DFT results

When B on Se's site in BaB2Se4 (Cccm) (site 8l at 0.25 0.89 0, in the growth that favours it most) is calculated with r²SCAN+rVV10 with HSE06 band edges (remark: further charges may be stable), the formation energy with the Fermi level at midgap is 3.39 eV.
When S on N's site in ThNI (P4/nmm) (in the growth that favours it most) is calculated with r²SCAN+rVV10 with HSE06 band edges, the formation energy with the Fermi level at midgap is 0.92 eV.
When I at the Te position (I$_{Te}$) in Cs$_{2}$Te$_{3}$ (Cmc2$_{1}$, #36) (8b site (0.25, 0.33, 0.85), under growth conditions most favorable to the defect) is calculated with r²SCAN+rVV10 with HSE06 band edges (remark: further charges may be stable), the formation energy with the Fermi level at midgap is 0.47 eV.
When Fe at the Ca position (Fe$_{Ca}$) in orthorhombic dicalcium stannide (4c site at fractional coordinates (0.16, 0.25, 0.57), growth optimized for forming this defect) is calculated with r²SCAN with HSE06 band edges, the formation energy with the Fermi level at midgap is 1.69 eV.